When cubic CaCu₃Si₄O₁₂ (space group Im-3) is calculated with GGA-PBEsol, the bulk elastic modulus is 263 GPa.
We ran rVV10 on Mo3S2SeTe3 (space group Cm) and found that its bulk elastic modulus is 47 GPa.
We ran GGA-PBEsol on monoclinic Sc₈C₂O (space group C2/m) and found that its bulk elastic modulus is 89 GPa.
We ran r²SCAN on FeNi5W2 (space group I4/mmm) and found that its bulk elastic modulus is 274 GPa.
We ran r²SCAN on TaAlN2 (space group P3m1) and found that its bulk elastic modulus is 211 GPa.
We ran MACE-MPA-0 (machine-learned potential) on Cu4ZnAl (space group C2/m) and found that its bulk elastic modulus is 124 GPa.
We ran GGA-PBEsol on Zr6CuAs2 (space group P-62m) and found that its bulk elastic modulus is 132 GPa.
When Sc2TaNbO8 (space group Immm) is calculated with MACE-MPA-0 (machine-learned potential), the bulk elastic modulus is 180 GPa.
We ran GGA-PBEsol on tetragonal Sc₃MnNi₂ (space group P4/mmm) and found that its bulk elastic modulus is 104 GPa.
When tetragonal Y₃ScIn₄ (space group P4/mmm) is calculated with MACE-MPA-0 (machine-learned potential), the bulk elastic modulus is 61 GPa.
When hexagonal V₂IrC (space group P6₃/mmc) is calculated with GGA-PBEsol, the bulk elastic modulus is 298 GPa.
We ran PET-OMAD-S (machine-learned potential) on VSb3Rh12 (space group Im-3m) and found that its bulk elastic modulus is 221 GPa.
We ran SevenNet-0 (machine-learned potential) on monoclinic TaTiCo₄Al₁₀ (space group C2/m) and found that its bulk elastic modulus is 162 GPa.
When rhombohedral LaPd₃RhHg (space group R3m) is calculated with MACE-MPA-0 (machine-learned potential), the bulk elastic modulus is 105 GPa.
When La4Zn4SiGe3 (space group Imm2) is calculated with PET-OMAD-S (machine-learned potential), the bulk elastic modulus is 73 GPa.
We ran PET-OMAD-S (machine-learned potential) on monoclinic Rh₂In₉ (space group P2₁/c) and found that its bulk elastic modulus is 75 GPa.
We ran MACE-MPA-0 (machine-learned potential) on monoclinic Mg₂Zn₄S₅Te (space group Cm) and found that its bulk elastic modulus is 54 GPa.
When orthorhombic La₃Y₂Au₃ (space group Immm) is calculated with GGA-PBEsol, the bulk elastic modulus is 60 GPa.
When MgYIr4 (space group F-43m) is calculated with SevenNet-l3i5 (machine-learned potential), the bulk elastic modulus is 196 GPa.
When La4PtNiPd2 (space group Pmm2) is calculated with HSE06, the bulk elastic modulus is 69 GPa.
We ran r²SCAN on rhombohedral magnesium orthovanadate (Mg₃V₂O₈) (space group R-3m) and found that its bulk elastic modulus is 126 GPa.
We ran rigid-ion Morse (force field) on TiSnSi2O8 (space group Pmmm) and found that its bulk elastic modulus is 262 GPa.
When rhombohedral CoPt₄ (space group R-3m) is calculated with MEAM (force field), the bulk elastic modulus is 272 GPa.
When orthorhombic MnFeAl₂ (space group Cmcm) is calculated with GGA-PBEsol, the bulk elastic modulus is 169 GPa.